Simulation summary

Crystal; Case; Method; Remark; C_Q(²H) [MHz]; EFG tensor asymmetry
am-InGaZnO4; "H atom (neighbours In at 1.79 Å (which has 4 O), Zn at 1.99 Å (4 O); nearest O at 2.77 and 2.79 Å) at interstitial H (charge -1; as H on metal; nearest metals In at 1.8 Å, Zn at 2.0 Å, Ga at 2.9 Å, Ga at 3.0 Å and Ga at 3.2 Å)"; DFT (r2SCAN); "such values missed their lab check, which had only other elements; a learned potential made the glass; usually not the lowest form at this charge; includes a lasting rearrangement of the glass"; 0.060; 0.09